PtAu3 in P63/mmc, element: Pt
functional: r2SCAN, with a core hole
average Pt 4f7/2 core-electron binding energy (CEBE) in the core-hole approach: 70.36 eV
ΔEB of Pt 4f7/2 (max − min over sites): 0.00 eV